Crystal & Case & Theory & Result \\
\hline
gas-phase protolysis Rh(EtCp)(chd) + HBr → Rh(chd)Br + EtCpH & EtCpH: 1-ethylcyclopentadiene, chd: 1,3-cyclohexadiene & ωB97X-D3(BJ) & distance between the Rh and C atoms of the reacting bond in the first reactant 2.21 Å; BO_Mayer(Rh–C) of the reacting bond in reactant 1 1.84; atomic charge of Rh in the first reactant from Hirshfeld population analysis 0.33 e; length of the reacting H–Br bond in the second reactant 1.42 Å; Mayer bond order (MBO) of the reactive H–Br bond in the second reactant 0.99 \\
transition state of the gas-phase protolysis Rh(EtCp)(cod) + N2H4 → Rh(NH2NH)(cod) + EtCpH & singlet path; EtCpH: 1-ethylcyclopentadiene, cod: 1,5-cyclooctadiene & ωB97X-D3(BJ) & length of the Rh-C bond being cleaved 2.39 Å; MBO of the breaking Rh–C bond 0.68; length of the H-N bond being cleaved 1.55 Å; MBO of the breaking H–N bond 0.21; Rh···N separation in the nascent bond 2.02 Å; MBO of the forming Rh–N bond 0.72 \\
transition state of the gas-phase protolysis Rh(EtCp)(chd) + N2H4 → Rh(NH2NH)(chd) + EtCpH & singlet path; EtCpH: 1-ethylcyclopentadiene, chd: 1,3-cyclohexadiene & ωB97X-D3(BJ) & length of the Rh-C bond being cleaved 2.37 Å; MBO of the breaking Rh–C bond 0.58; length of the H-N bond being cleaved 1.61 Å; MBO of the breaking H–N bond 0.20; Rh···N separation in the nascent bond 2.04 Å; MBO of the forming Rh–N bond 0.68 \\